{"formula": "PbCdS2", "sg": "Amm2", "xc": "rev-vdW-DF2", "E_f [eV/atom]": -0.51}
{"formula": "monoclinic K2CdSnS4", "sg": "C2", "xc": "SG4", "remark": "doubtful: it includes the strain energy of another functional's geometry", "E_f [eV/atom]": -0.80}
{"formula": "orthorhombic ZrTiB4", "sg": "Immm", "xc": "MS-B86bl", "E_f [eV/atom]": -1.01}
{"formula": "tetragonal HfZr2Zn3", "sg": "P4/mmm", "xc": "DFT (PBEsol)", "E_f [eV/atom]": -0.27}
{"formula": "Zr3Te5Se", "sg": "R3", "xc": "vdW-DF-cx", "E_f [eV/atom]": -0.97}
{"formula": "InGaAl3As5", "sg": "Imm2", "xc": "BEEF-vdW", "E_f [eV/atom]": -0.39}
{"formula": "MgZn3S4", "sg": "P-43m", "xc": "vdW-DF3-opt2", "E_f [eV/atom]": -1.06}
{"formula": "GaBN2", "sg": "Cm", "xc": "PET-OMAD-S (machine-learned potential)", "E_f [eV/atom]": -0.65}
{"formula": "rhombohedral Ge3C", "sg": "R-3m", "xc": "PET-OMat-S (machine-learned potential)", "E_f [eV/atom]": 0.52}
{"formula": "hexagonal LaZrZn6", "sg": "P-6m2", "xc": "DFT (PBEsol)", "E_f [eV/atom]": -0.22}
{"formula": "orthorhombic GaAl3N3P", "sg": "Amm2", "xc": "BEEF-vdW", "E_f [eV/atom]": -0.77}
{"formula": "AlGaSeS", "sg": "Pm", "xc": "BLYP+D3(BJ)", "E_f [eV/atom]": -0.88}